Crystal  Symmetry  Case  Method  Remark  Result
Mg₂ZnN₂  I4/mmm, No. 139  biaxially strained by -1.2% in the (100) plane  LDA  -  energy relative to the unstrained cell 3.900 meV/atom; mean in-plane stress, positive in tension -4.575 GPa
Cd₂Hg₂ZnS₅  R3m, No. 160  biaxially strained by +1.5% in the (0001) plane  Stillinger-Weber (force field)  -  energy relative to the unstrained cell 4.415 meV/atom; mean in-plane stress, positive in tension 1.945 GPa
ZrPd₃Au₂  Cmmm, No. 65  (001) in-plane biaxial strain of +2%, no out-of-plane cell relaxation  MACE-MPA-0 (machine-learned potential)  -  energy relative to the unstrained cell 13.32 meV/atom; mean in-plane stress, positive in tension 5.907 GPa
CaZrHf2O7  C2  +2% biaxial strain in the (001) plane  r²SCAN  -  energy relative to the unstrained cell 7.200 meV/atom; mean in-plane stress, positive in tension 3.672 GPa
ZnSe  -  -0.5% [110] uniaxial strain  Stillinger-Weber (force field)  -  energy relative to the unstrained cell 0.128 meV/atom; uniaxial stress, positive in tension -0.340 GPa
In2O3  Pbcn  +1.5% biaxial strain in the (001) plane  MACE-MPA-0 (machine-learned potential)  -  energy relative to the unstrained cell 4.674 meV/atom; mean in-plane stress, positive in tension 3.824 GPa
Sn₆SiO₈  F4̄3m, No. 216  +3.38% shear deformation between [110] and [001]  SevenNet-0+D3(BJ) (machine-learned potential)  -  energy relative to the unstrained cell 0.363 meV/atom; shear stress 0.709 GPa
wurtzite GaP  P6₃mc, No. 186  (112̄0) in-plane biaxial strain of +3%, no out-of-plane cell relaxation  GGA-PBEsol  -  energy relative to the unstrained cell 20.97 meV/atom; mean in-plane stress, positive in tension 5.553 GPa
KRb₃Pt₂H₄  P4̄m2, No. 115  under uniaxial strain of -2.4% in the [100] direction, other dimensions fixed  PET-MAD-S 1.6 (machine-learned potential)  -  energy relative to the unstrained cell 1.728 meV/atom; uniaxial stress, positive in tension -0.919 GPa
Au  Fm-3m  -3% uniaxial strain along [001]  r²SCAN+SOC  doubtful: the k-mesh, or the interpolation on it, may be too coarse  energy relative to the unstrained cell -0.366 meV/atom; uniaxial stress, positive in tension -0.538 GPa
Rb₂CaCl₂I₂  I4/mmm, No. 139  (001) in-plane biaxial strain of +2%, no out-of-plane cell relaxation  r²SCAN  -  energy relative to the unstrained cell 4.652 meV/atom; mean in-plane stress, positive in tension 0.916 GPa
CuAu-ordered GaAlN₂  -  +3.38% shear deformation between [100] and [001]  PBEsol+D3(BJ)  -  energy relative to the unstrained cell 6.273 meV/atom; shear stress 5.497 GPa
delafossite AgInO₂  R3̄m, No. 166  under uniaxial strain of +2% in the [112̄0] direction, other dimensions fixed  r²SCAN  -  energy relative to the unstrained cell 2.980 meV/atom; uniaxial stress, positive in tension 3.420 GPa
LiY₂AuO₂Te₂  P4̄m2, No. 115  +2.4% [100] uniaxial strain  PET-OMat-S (machine-learned potential)  -  energy relative to the unstrained cell 3.501 meV/atom; uniaxial stress, positive in tension 2.274 GPa
NaLi2MoF6  R-3  +1.5% uniaxial strain along [0001]  MACE-MPA-0 (machine-learned potential)  -  energy relative to the unstrained cell 0.808 meV/atom; uniaxial stress, positive in tension 1.359 GPa
AgCu₈  I4/mmm, No. 139  (001) in-plane biaxial strain of +2.4%, no out-of-plane cell relaxation  BEEF-vdW  -  energy relative to the unstrained cell 9.809 meV/atom; mean in-plane stress, positive in tension 5.002 GPa